DFT results

crystal  space group  case  method  remark  result
SnGe3Si10  #8  -  DFT (PBEsol)  -  lattice parameter a 28.05 Å; b-axis lattice constant 3.930 Å; lattice parameter c 5.554 Å
CaIr2In7  I4/mmm  -  DFT (PBEsol)  -  mean density of states in a window of roughly ±0.2 eV centred on E_F 0.542 states/eV per atom; isotropic shear modulus μ (Hill approximation) 30.61 GPa; Young's modulus (Voigt–Reuss–Hill average) 81.14 GPa; elastic stiffness coefficient c11 129.0 GPa; elastic stiffness coefficient c12 48.09 GPa; elastic stiffness coefficient c13 60.95 GPa
Ba3SiO  Pnma  (001) surface, 3.7 Å film  HISS  -  electron affinity (EA) 1.85 eV
Nb3V3C4  Amm2  -  DFT (r2SCAN)  -  theoretical density 7.345 g/cm³; average nearest-neighbor distance ⟨d_NN⟩ 2.239 Å; lattice parameter a 3.033 Å; b-axis lattice constant 8.498 Å; lattice parameter c 8.414 Å; mean Nb–neighbor distance (4 nearest neighbors) 2.304 Å
Ti3TaRu2  P4/mmm  -  DFT (PBEsol)  -  mean density of states in a window of roughly ±0.2 eV centred on E_F 0.640 states/eV per atom; isotropic shear modulus μ (Hill approximation) 94.47 GPa; Young's modulus (Voigt–Reuss–Hill average) 245.1 GPa; elastic stiffness coefficient c11 372.5 GPa; elastic stiffness coefficient c12 124.5 GPa; elastic stiffness coefficient c13 132.4 GPa
TiIrO4 (titanium iridium oxide)  -  slab model of the (110) surface, ~9 Å slab cut parallel to the {100} planes of the tetragonal parent structure  DFT (PBEsol)  -  lattice parameter a 5.484 Å; b-axis lattice constant 5.484 Å; average nearest-neighbor distance ⟨d_NN⟩ 1.871 Å; geometric thickness (center to center of the outermost atoms) 9.029 Å
Sc2S2Te  #71  (010) face, 12.6 Å thick film  HISS  -  theoretical E_gap 2.31 eV
Y8NSe3S3  R-3m  -  DFT-LDA  -  mean density of states in a window of roughly ±0.4 eV centred on E_F 0.410 states/eV per atom
SrPdBi2O6 (strontium palladium bismuth oxide)  #146  substitutional Lu impurity at the Sr site, substitution level 1/4  rSCAN  -  theoretical largest eigenvalue gap in the neighborhood of the Fermi level 0.668 eV; theoretical energy of the lowest unoccupied state relative to the highest occupied state 0.000 eV
W2B2C  #44  -  vdW-DF2  doubtful: it includes the strain energy of another functional's geometry  mixing energy relative to W2B3 and W2C3 in the Imm2 structure 302.6 meV atom⁻¹
HfVGa  P4/nmm  (100) surface, 3.7 Å film  DFT-LDA  -  mean density of states in a window of roughly ±0.2 eV centred on E_F 1.487 states/eV per atom
Pb3Sn2Se2Te3  C2/m  (100) surface, 19.1 Å film  SCAN+rVV10  -  electron affinity (EA) 4.12 eV
Nb2Te3 (niobium telluride)  #12  (100) face, 18.6 Å thick film  hybrid DFT (HSE06)  doubtful: it includes the strain energy of another functional's geometry  surface energy γ 0.02 J/m²
Ba-Au-Cu compound BaAuCu  #187  -  DFT (r2SCAN)  doubtful  mean density of states in a window of roughly ±0.4 eV centred on E_F 0.392 states/eV per atom
CaAu6Si2 (calcium gold silicide)  #123  substitutional Cu impurity at the Au site (14-fold site), substitution level 1/24  DFT (r2SCAN)  doubtful  substitution energy E_sub 0.20 eV
Sr-Pd-Pb compound SrPdPb3  #42  -  DFT (r2SCAN)  -  mean atomic volume 29.3 Å3/atom